Simulation summary

According to ωB97X-D3(BJ), gaseous PdS (name: palladium monosulfide) has a charge on the Pd atom from Hirshfeld population analysis (HPA) of 0.26 e, a charge on the S atom from Hirshfeld population analysis (HPA) of -0.26 e, a Hirshfeld spin on Pd of 0.67 and a Hirshfeld spin on S of 1.33.
According to ωB97X-D3(BJ), gaseous PdH2⁻ (doublet, anion of: palladium dihydride) has a charge on the Pd atom from Hirshfeld population analysis (HPA) of -0.08 e, a charge on each hydrogen atom by Hirshfeld partitioning of -0.46 e, a Hirshfeld spin on Pd of 0.92 and an integrated spin density on each H atom (Hirshfeld partitioning) of 0.04.
According to ωB97X-D3(BJ), gaseous PdO⁺ (quartet, cation of: palladium monoxide) has a charge on the Pd atom from Hirshfeld population analysis (HPA) of 0.98 e, a charge on the O atom from Hirshfeld population analysis (HPA) of 0.02 e, a Hirshfeld spin on Pd of 1.34 and a Hirshfeld spin on O of 1.66.
According to ωB97X-D3(BJ), gaseous Pd(CO)⁺ (doublet, cation of: carbonylpalladium) has a charge on the Pd atom from Hirshfeld population analysis (HPA) of 0.82 e, a Hirshfeld fragment charge of CO of 0.18 e, a Hirshfeld spin on Pd of 0.91 and a Hirshfeld fragment spin population ρ_spin of the carbonyl ligand of 0.09.
At the ωB97X-D3(BJ) level, gaseous PdCl2⁻ (doublet, anion of: palladium dichloride) shows a charge on the Pd atom from Hirshfeld population analysis (HPA) of 0.33 e, a charge on each chlorine atom by Hirshfeld partitioning of -0.66 e, a Hirshfeld spin on Pd of 0.92 and an integrated spin density on each Cl atom (Hirshfeld partitioning) of 0.04.
At the ωB97X-D3(BJ) level, gaseous Pd(PF3)⁻ (doublet, anion of: (trifluorophosphine)palladium) shows a charge on the Pd atom from Hirshfeld population analysis (HPA) of -0.32 e, a Hirshfeld charge on coordinated phosphorus trifluoride of -0.68 e, a Hirshfeld spin on Pd of 0.72 and a Hirshfeld spin population on the trifluorophosphine ligand of 0.28.
At the ωB97X-D3(BJ) level, gaseous PdCp(allyl) (name: (allyl)(cyclopentadienyl)palladium) shows a charge on the Pd atom from Hirshfeld population analysis (HPA) of 0.60 e, a charge on the Cp moiety from Hirshfeld population analysis of -0.39 e and a total Hirshfeld charge of the allyl fragment of -0.22 e.
At the ωB97X-D3(BJ) level, gaseous PdOCl (name: chlorooxopalladium) shows a charge on the Pd atom from Hirshfeld population analysis (HPA) of 0.70 e, a charge on the O atom from Hirshfeld population analysis (HPA) of -0.26 e, a charge on the Cl atom from Hirshfeld population analysis (HPA) of -0.44 e, a Hirshfeld spin on Pd of 1.52, a Hirshfeld spin on O of 1.32 and a Hirshfeld spin on Cl of 0.16.